LaZnAsO (space group R-3m), temperature: 300
functional: Boltzmann equation in PET-MAD, on a structure that the potential relaxed and DFT didn't
coherence fraction κ_C/κ_L at 300 K (MLIP, BTE): 2.40 %
Γ_4ph/Γ_total of heat-carrying modes (300 K, BTE, ML potential): 6.3 %
MLIP-BTE mean free path Λ_50 at 50% thermal conductivity accumulation at 300 K: 50.4 nm
lattice contribution to the a-axis thermal conductivity at 300 K (MLFF + BTE): 6.88 W/(m K)
κ_lat along the b axis at 300 K from the phonon Boltzmann equation with a machine-learned potential: 6.88 W/(m K)
κ_ph ∥ c (300 K, BTE, ML potential): 3.64 W/(m K)

MnAlAsSe (space group Pmm2), temperature: 300
functional: Boltzmann equation in r2SCAN
mean fractional phonon linewidth ⟨Γ/ω⟩ at T = 300 K from r²SCAN: 1.0 %
relative coherence contribution to the lattice thermal conductivity at 300 K (BTE, r2SCAN): 2.25 %

Cu2Hg3Ga2S2Cl6 (space group P-1)
functional: HSEsol
high-frequency dielectric constant: 4.32
lowest optical phonon frequency ω_opt(Γ): 26 cm-1
highest zone-centre vibrational frequency including the LO shift: 414 cm-1

TaMoO4 (space group I41md), temperature: 300
functional: r2SCAN+U
four-phonon scattering fraction for heat-carrying modes at 300 K from the Boltzmann transport equation with r2SCAN+U: 4.6 %
mean free path at which the normalized cumulative κ_ph reaches 0.5 at 300 K in r²SCAN+U BTE calculations: 79.2 nm

BeFeSiO4 (space group R3)
functional: r2SCAN+U, quasi-harmonic to first order
α_V/3 (300 K, r2SCAN+U): 2.3 ppm/°C
mean α_L (r²SCAN+U, 300–1000 K): 4.2 ppm/°C
average Grüneisen parameter at 300 K (r2SCAN+U): 0.42
r2SCAN+U thermal pressure coefficient at 300 K: 1.03 MPa/K

AgTe3 (space group Im-3m)
functional: r2SCAN+rVV10
degree of current spin polarization (negative when minority-spin dominated): 0.00 %
RMS Fermi velocity v_F,rms: 8.93 10⁵ m/s
smallest principal value of the plasma frequency tensor: 6.58 eV
bulk resistivity times mean free path, ρ_0λ: 12.1 10⁻¹⁶ Ω m²
product of bulk resistivity and mean free path along the most favourable axis: 12.1 10⁻¹⁶ Ω m²
resistivity × electron MFP, worst axis: 12.1 10⁻¹⁶ Ω m²

MgHfWO6 (space group R3)
functional: r2SCAN
rigidity modulus: 78 GPa
Young's modulus: 196 GPa

NiO2 (space group Pbcn)
functional: r2SCAN
crystal density: 5.90 g cm⁻³
energy of cohesion: 4.23 eV per atom
density of states at the Fermi level: 0.216 per eV per atom